Simulation summary

monoclinic InGaZnO$_{4}$ in P2/m, pair made of a gallium vacancy defect and tin at the gallium position, with its cations ordered, net spin 1 μB at charge -1 and 0 μB at charge -2; DD-r2SCAN (remark: one charge is never the lowest (negative U); such values missed their lab check); PL FWHM (0 K, electron capture, initial charge -1): 0.51 eV; full width at half maximum of the emission band at 0 K for hole capture at charge -2: 0.39 eV
4H-SiC in P6$_{3}$mc, pair made of an interstitial hydrogen atom and a carbon self-interstitial, net spin 0 μB at charge +1 and 1 μB at charge 0; HSE06 (remark: such values missed their lab check); PL FWHM (0 K, electron capture, initial charge +1): 0.48 eV; full width at half maximum of the emission band at 0 K for hole capture at charge 0: 0.46 eV
bixbyite In$_{2}$O$_{3}$, cadmium at the indium position, on the In site with 6 O neighbours at a mean 2.19 Å, net spin 1 μB at charge 0 and 0 μB at charge -1; DD-r2SCAN (remark: such values missed their lab check); PL FWHM (0 K, electron capture, initial charge 0): 0.44 eV
zinc-blende GaP in F-43m, Re on Ga's site, net spin 1 μB at charge +1 and 0 μB at charge 0; DD-r2SCAN (remark: such values missed their lab check); PL FWHM (0 K, electron capture, initial charge +1): 0.13 eV; full width at half maximum of the emission band at 0 K for hole capture at charge 0: 0.12 eV
low quartz (SiO$_{2}$), pair made of an interstitial copper atom and boron at the silicon position, net spin 1 μB at charge -1 and 0 μB at charge -2, in a metastable form at charge -1; HSE06 (remark: it has rearranged away from the named sites; one charge is never the lowest (negative U); such values missed their lab check); PL FWHM (0 K, electron capture, initial charge -1): 0.54 eV; full width at half maximum of the emission band at 0 K for hole capture at charge -2: 0.53 eV
cubic CdTe, tantalum at the cadmium position, net spin 1 μB at charge +2 and 2 μB at charge +1; HSE06 (remark: such values missed their lab check); PL FWHM (0 K, electron capture, initial charge +2): 0.15 eV; full width at half maximum of the emission band at 0 K for hole capture at charge +1: 0.14 eV
C in Fd-3m, O on C's site next to a vacancy of C, net spin 0 μB at charge +2 and 1 μB at charge +1; r²SCAN (remark: may be a broken-symmetry spin state; one charge would lose its carrier to a band; such values missed their lab check); PL FWHM (0 K, electron capture, initial charge +2): 0.24 eV
Ge-I, pair made of a substitutional aluminum atom and a substitutional aluminum atom, net spin 1 μB at charge -1 and 0 μB at charge -2; HISS (remark: the pair isn't bound at some charges; such values missed their lab check); PL FWHM (0 K, electron capture, initial charge -1): 0.16 eV; full width at half maximum of the emission band at 0 K for hole capture at charge -2: 0.13 eV
ordered Hf$_{0.5}$Zr$_{0.5}$O$_{2}$ in Pc, interstitial nitrogen atom, net spin 0 μB at charge +3 and 1 μB at charge +2, in a metastable form at charge +3; DD-r2SCAN (remark: such values missed their lab check); PL FWHM (0 K, electron capture, initial charge +3): 0.53 eV
diamond cubic Si, pair made of a substitutional tin atom and a substitutional selenium atom, net spin 1 μB at charge +1 and 0 μB at charge 0; HSE06 (remark: such values missed their lab check); PL FWHM (0 K, electron capture, initial charge +1): 0.05 eV; full width at half maximum of the emission band at 0 K for hole capture at charge 0: 0.06 eV
rhombohedral LaAlO$_{3}$, nickel at the aluminum position, net spin 0 μB at charge +1 and 1 μB at charge 0; HSE06 (remark: such values missed their lab check); PL FWHM (0 K, electron capture, initial charge +1): 0.58 eV
cubic BN in F-43m, titanium at the boron position, net spin 1 μB at charge 0 and 2 μB at charge -1; HISS (remark: such values missed their lab check); full width at half maximum of the emission band at 0 K for hole capture at charge -1: 0.61 eV
m-HfO$_{2}$, pair made of an oxygen vacancy defect and tungsten at the hafnium position, on the O site with 3 Hf neighbours at a mean 2.08 Å, net spin 2 μB at charge +2 and 1 μB at charge +1, in a metastable form at charge +2 and +1; DD-r2SCAN (remark: such values missed their lab check); PL FWHM (0 K, electron capture, initial charge +2): 0.47 eV
quartz-type GeO$_{2}$, magnesium at the germanium position, net spin 4 μB at charge +2 and 3 μB at charge +1, in a metastable form at charge +1; HSE06 (remark: it has rearranged away from the named sites; the same atoms are lower as another defect; the spin is unsure; such values missed their lab check); PL FWHM (0 K, electron capture, initial charge +2): 0.44 eV
corundum (Al$_{2}$O$_{3}$), arsenic at the oxygen position, net spin 1 μB at charge +4 and 0 μB at charge +3; r²SCAN (remark: it has rearranged away from the named sites; an unsure charge correction; such values missed their lab check); PL FWHM (0 K, electron capture, initial charge +4): 0.68 eV
hexagonal La$_{2}$O$_{3}$ in P-3m1, copper at the lanthanum position, net spin 0 μB at charge 0 and 1 μB at charge -1; DD-r2SCAN (remark: it has rearranged away from the named sites; such values missed their lab check); PL FWHM (0 K, electron capture, initial charge 0): 0.58 eV
bixbyite Y$_{2}$O$_{3}$, nickel at the yttrium position, on the Y site with 6 O neighbours at a mean 2.28 Å, net spin 1 μB at charge -2 and 0 μB at charge -3, in a metastable form at charge -3; HISS (remark: it has rearranged away from the named sites; a lower electronic state was found; one charge would lose its carrier to a band; one vibration describes it poorly; the host also self-traps holes; such values missed their lab check); full width at half maximum of the emission band at 0 K for hole capture at charge -3: 0.46 eV
wurtzite GaN, pair made of a nitrogen vacancy defect and iron at the gallium position, net spin 4 μB at charge +2 and 5 μB at charge +1; DD-r2SCAN (remark: such values missed their lab check); PL FWHM (0 K, electron capture, initial charge +2): 0.38 eV
wurtzite AlN, pair made of a nitrogen vacancy defect and silicon at the aluminum position, net spin 1 μB at charge +3 and 0 μB at charge +2, in a metastable form at charge +3; HISS (remark: one charge is never the lowest (negative U); the pair isn't bound at some charges; such values missed their lab check); PL FWHM (0 K, electron capture, initial charge +3): 0.56 eV
rutile (TiO$_{2}$), manganese at the titanium position, net spin 3 μB at charge 0 and 4 μB at charge -1; DD-r2SCAN (remark: depends on the cell's size; such values missed their lab check); PL FWHM (0 K, electron capture, initial charge 0): 0.48 eV
β-Ga2O3 in C2/m, Mg on Ga's site next to a vacancy of Ga, on the Ga site with 4 O neighbours at a mean 1.84 Å and the Ga site with 6 O neighbours at a mean 2.00 Å, net spin 2 μB at charge -2 and 1 μB at charge -3, in a metastable form at charge -3; HISS (remark: the pair isn't bound at some charges; the host also self-traps holes; its two charges lie on unlike sites; such values missed their lab check); full width at half maximum of the emission band at 0 K for hole capture at charge -3: 0.60 eV
zinc-blende GaAs in F-43m, antimony at the gallium position, net spin 1 μB at charge +1 and 0 μB at charge 0; HSE06 (remark: such values missed their lab check); full width at half maximum of the emission band at 0 K for hole capture at charge 0: 0.11 eV
beta-Si$_{3}$N$_{4}$, pair made of an interstitial hydrogen atom and a nitrogen vacancy defect, on the N site with 3 Si neighbours at a mean 1.74 Å, net spin 1 μB at charge -1 and 0 μB at charge -2, in a metastable form at charge -2; HSE06 (remark: one charge is never the lowest (negative U); such values missed their lab check); full width at half maximum of the emission band at 0 K for hole capture at charge -2: 0.59 eV
zinc-blende SiGe in F-43m, Ag on Si's site, an ordered alloy, net spin 2 μB at charge +1 and 1 μB at charge 0; HSE06 (remark: the spin is unsure; such values missed their lab check); PL FWHM (0 K, electron capture, initial charge +1): 0.06 eV; full width at half maximum of the emission band at 0 K for hole capture at charge 0: 0.06 eV